| Crystal | Case | Functional | Remark | Energy of segregation from the most favourable site in bulk CoSi₂ (negative if exothermic) [eV] |
|---|---|---|---|---|
| interstitial C at the asymmetric 61.9° grain boundary (1 -5 5)/(-7 -1 1) (Σ17) in fluorite CoSi2 | site ranked 97 of 107 from the most stable by a learned potential, 0.99 solute atoms per nm² | RPBE | not checked against measurements | 1.18 |